DFT results

## glassy GeS2, reaction S-S + H2 → S-H + H-S of one molecule with one S-S bond, at one 2.06 Å bond picked for a low transition state, for a low product and as typical, with the attacked S bonded to 1 S and 1 Ge, and the leaving S to 1 S and 1 Ge at an angle of 101° to the bond
r²SCAN+rVV10 results
remark: a learned potential made the glass
zero-point contribution to the precursor-state energy (referenced to the gas-phase molecule and pristine glass): 0.06 eV
ZPVE contribution to the reaction energy ΔEr (w.r.t. the gas-phase reactant and guest-free glass): 0.16 eV

## amorphous In-Zn oxide (In:Zn = 5:1), In atom (bonded to 6 O; 3.89 Å from the defect) at interstitial H (charge -1; as H on metal; nearest metals In at 1.8 Å, In at 2.3 Å, In at 2.5 Å, In at 3.1 Å and In at 3.1 Å)
r2SCAN meta-GGA results
remark: such values missed their lab check, which had only other elements; a learned potential made the glass; usually not the lowest form at this charge; includes a lasting rearrangement of the glass
indium-115 quadrupolar coupling C_Q: -227 MHz
asymmetry parameter of the nuclear quadrupole interaction: 0.83

## ordered Ga0.25Al0.75P (space group P-43m, #215), substitutional Pt on the Ga site (Pt_Ga), an ordered alloy
r²SCAN with HSE06 band edges results
remark: such peaks were too low in GaN
vertical emission energy for radiative hole capture by the -1 state: 1.17 eV

## C (space group Fd-3m, #227), Be–As complex (Be_C–As_C), charge 0, spin 1/2, about C3v symmetry, nucleus: C with 4 C at 1.53 to 1.54 Å, 6.2 Å from the atom with the most spin, mean of 3 alike
r²SCAN on HSE06 geometries results
Voronoi spin population of the atom: 0.007 electrons

## (In, H) co-doped rutile TiO2 (2 Ti-site In and 2 interstitial H in 8 f.u.), lowest arrangement found, stress-free, space group Pm, the ideal rutile cell's axes a ≤ b, single domain at 0 K and fixed strain
r²SCAN+rVV10 with PBEsol's Born charges and ε∞ results
remark: this method missed its lab check; another form of the cell is lower in this method; the cell is polar, so this may be a frozen ferroelectric's response; undoped rutile TiO2 comes out much too soft
average total (electronic + ionic) dielectric constant: 64.5
static relative permittivity along the a axis: 70.3
static permittivity εb: 73.5
static permittivity εc: 49.6

## lithium and hafnium co-doped GaN, rocksalt phase, at 2.08% and 4.17% of the cation sites, respectively, stress-free, one quasi-random Ga45Hf2LiN48 cell
DFT-LDA results
remark: the same calculation in HSE06 missed its lab check
theoretical band gap (counting any defect levels): 0.48 eV

## reconstructed hydroxylated tetragonal SrTiO3(001), SrO-terminated, with OH bridging two Sr and lattice OH, after replacing 1.7 OH per nm² by F, 1.21 nm² cell
r²SCAN+rVV10 results
vacuum-referenced VBM of the slab's upper half: -5.52 eV
local LUMO energy in the slab's upper half (vacuum level as zero): -2.94 eV

## the reaction MoO2Br2* + Si* → MoO2Br* + SiBr* on Mo(321) precovered with 5.4 Si per nm², 1.11 nm² cell
rev-vdW-DF2 results
molybdenum-bromine distance in the activated complex (bond being broken): 3.06 Å
Br–Si distance in the transition state, forming bond: 2.54 Å
ν_imag of the transition state (magnitude, slab frozen): 72 cm⁻¹
total net Bader charge of the adsorbed species in the TS geometry: -1.94 e
zero-point energy correction to the forward activation energy: -0.01 eV